Computed values

hexagonal La2O3 in P-3m1, N on O's site next to Si on La's site, charge -1, spin 1/2, on the O site with 4 La at a mean 2.39 Å, about C1 symmetry, nucleus: La with 7 O at 2.33 to 2.85 Å, 3.76 Å from the atom with the most spin by PBEsol on HSE06 geometries (remark: this charge is never the stable one; the cell is far too small for this state; the isotropic part lacks core polarization) => isotropic ¹³⁹La hyperfine coupling a 58.8 MHz, axial ¹³⁹La hyperfine coupling b (A∥ = a + 2b) 6.27 MHz
GaN(0001) with three quarters of the topmost Ga atoms bearing OH and the remaining quarter bearing H<sub>2</sub>O, reaction O-H* + ZnEt2 → O-ZnEt* + C2H6 (first ligand exchange), A = 1.05 nm² per surface cell by r2SCAN+rVV10 (remark: not checked against measurements; the polar slab has an unscreened field) => adsorption energy before reaction (negative if bound) -0.67 eV
O vacancy near the SiO<sub>2</sub>/Si<sub>0.75</sub>Ge<sub>0.25</sub>(110) interface, Si<sub>0.75</sub>Ge<sub>0.25</sub> coherently strained to Si, distance to interface 1 = 3.5 Å, in a-SiO<sub>2</sub>, Si coordination number 2 by HISS (remark: one site in one model; shallow levels aren't counted) => stable charge across the gap of Si0.75Ge0.25 0.00 e
Si(111):H, reaction Cl(g) + H* → HCl(g) (abstraction by a radical) at a surface Si atom, in-plane supercell area of 1.15 nm² by HSE06-D3(BJ)//r2SCAN+rVV10 with a CCSD(T) cluster correction (remark: r2SCAN+rVV10 missed its lab check on barriers; a lower path may exist; a state is metallic, and so sensitive to the k-mesh; its electronic state is in doubt; other bonds change too; the surface has already gained unpaired spins) => activation barrier (from the adsorbed state) 0.96 eV
reaction of SiHI<sub>2</sub>NH<sub>2</sub> with NH<sub>3</sub> to form SiI<sub>2</sub>(NH<sub>2</sub>)<sub>2</sub> and H<sub>2</sub> in the gas phase by transition-state theory with Eckart tunneling on ωB97M-V//ωB97X-D3(BJ) (remark: this method missed its lab check on rates) => log10 of the rate constant in cm³ molecule⁻¹ s⁻¹ (100 °C, high-pressure limit) -31.4, log10 of the rate constant in cm³ molecule⁻¹ s⁻¹ (200 °C, high-pressure limit) -28.0, log10 of the rate constant in cm³ molecule⁻¹ s⁻¹ (300 °C, high-pressure limit) -25.6, log10 of the rate constant in cm³ molecule⁻¹ s⁻¹ (400 °C, high-pressure limit) -23.9
the aqueous cleavage of the Si-Si bond of SiH(OH)2-SiH3 (a cluster model of silicon) by NH2O⁻, 3 further explicit waters, etchant at 1 mol/L, associative path by ωB97M-V/C-PCM//B3LYP-D4 (remark: this method missed its lab check) => Gibbs energy of the product complex relative to the separated reactants (25 °C) -126.3 kJ/mol
rupture of the In–As bond of In(OH)<sub>2</sub>(H<sub>2</sub>O)-AsH<sub>2</sub> (a molecular model of InAs) on attack by acetic acid in water, pathway with the entering group first bound to the metal, at 1 M etchant with 3 more explicit waters by LC-ωPBE-D3(BJ)/SMD//B3LYP-D4 (remark: this method missed its lab check; the metal has fewer neighbors than in many solids, so may react far more easily than its film; the metal may hold too few waters; ωB97M-V's barriers on metals are below measured ones) => log10 of the Eyring rate per bond in s⁻¹ (25 °C, 1 mol/L of etchant) -2.1
SiI<sub>2</sub>CH<sub>3</sub> adsorbed on the Si/Ti termination of Ti<sub>5</sub>Si<sub>3</sub>(0001) by optB88-vdW//rev-vdW-DF2 (remark: the same calculation in rev-vdW-DF2 missed its lab check; the program warned about an electronic state) => formation energy (against CH4(g), SiH4(g), HI(g) and H2(g)) -4.15 eV